Calculated properties

Within HSE06 + SOC, holes in AgAlTeS (Cc) is found to have a Seebeck coefficient α for a doping density of 1e+18/cm³ at 600 K of 690 μV K⁻¹, a Seebeck coefficient α for a doping density of 1e+19/cm³ at 600 K of 493 μV K⁻¹, a Seebeck coefficient α for a doping density of 1e+20/cm³ at 600 K of 305 μV K⁻¹ and a Seebeck coefficient α for a doping density of 1e+21/cm³ at 600 K of 142 μV K⁻¹.
N-type conduction in AgCd2AlSe4 (I-42m) was studied in HSE06 + SOC, where its Seebeck coefficient α for a doping density of 1e+18/cm³ at 600 K equals -338 μV K⁻¹, its Seebeck coefficient α for a doping density of 1e+19/cm³ at 600 K equals -157 μV K⁻¹ and its Seebeck coefficient α for a doping density of 1e+20/cm³ at 600 K equals -48 μV K⁻¹.
Holes in RbErO2 (R-3m) was studied in HSE06 hybrid DFT, where its Seebeck coefficient α for a doping density of 1e+18/cm³ at 600 K equals 840 μV K⁻¹, its Seebeck coefficient α for a doping density of 1e+19/cm³ at 600 K equals 642 μV K⁻¹, its Seebeck coefficient α for a doping density of 1e+20/cm³ at 600 K equals 444 μV K⁻¹ and its Seebeck coefficient α for a doping density of 1e+21/cm³ at 600 K equals 249 μV K⁻¹.
Within HSE06 + SOC, p-type transport in antifluorite magnesium plumbide is found to have a Seebeck coefficient α for a doping density of 1e+18/cm³ at 600 K of -72 μV K⁻¹, a Seebeck coefficient α for a doping density of 1e+19/cm³ at 600 K of -69 μV K⁻¹, a Seebeck coefficient α for a doping density of 1e+20/cm³ at 600 K of -36 μV K⁻¹ and a Seebeck coefficient α for a doping density of 1e+21/cm³ at 600 K of 37 μV K⁻¹.
Within HSE06 + SOC, p-type transport in Ag4HgGe2S7 (Cc) is found to have a Seebeck coefficient α for a doping density of 1e+18/cm³ at 600 K of 665 μV K⁻¹, a Seebeck coefficient α for a doping density of 1e+19/cm³ at 600 K of 466 μV K⁻¹, a Seebeck coefficient α for a doping density of 1e+20/cm³ at 600 K of 270 μV K⁻¹ and a Seebeck coefficient α for a doping density of 1e+21/cm³ at 600 K of 89 μV K⁻¹.
Within HSE06 + SOC, p-type transport in lead selenide (PbSe) (P6_3mc) is found to have a Seebeck coefficient α for a doping density of 1e+18/cm³ at 600 K of 5 μV K⁻¹, a Seebeck coefficient α for a doping density of 1e+19/cm³ at 600 K of 121 μV K⁻¹ and a Seebeck coefficient α for a doping density of 1e+20/cm³ at 600 K of 116 μV K⁻¹.
Within r2SCAN + SOC, p-type transport in MgCuAs (P4/nmm) (remark: The undoped crystal's own electrons and holes change the coefficient by 10 μV/K or more up to 10¹⁹ per cm³ at 300 K, up to 10²⁰ at 600 K and up to 10²⁰ at 900 K, and the second set's often at heavier doping and lower temperature too. Those values hang on the gap, and on giving electrons and holes the same relaxation time. r2SCAN usually makes a gap too narrow. HSE06 gives these bands a gap of 0.16 eV) is found to have a Seebeck coefficient α for a doping density of 1e+18/cm³ at 600 K of 75 μV K⁻¹, a Seebeck coefficient α for a doping density of 1e+19/cm³ at 600 K of 118 μV K⁻¹, a Seebeck coefficient α for a doping density of 1e+20/cm³ at 600 K of 161 μV K⁻¹ and a Seebeck coefficient α for a doping density of 1e+21/cm³ at 600 K of 48 μV K⁻¹.
P-type transport in Ti(AsO4)F (C2/c) was studied in r2SCAN + SOC, where its Seebeck coefficient α for a doping density of 1e+18/cm³ at 600 K equals 754 μV K⁻¹, its Seebeck coefficient α for a doping density of 1e+19/cm³ at 600 K equals 556 μV K⁻¹, its Seebeck coefficient α for a doping density of 1e+20/cm³ at 600 K equals 360 μV K⁻¹ and its Seebeck coefficient α for a doping density of 1e+21/cm³ at 600 K equals 179 μV K⁻¹.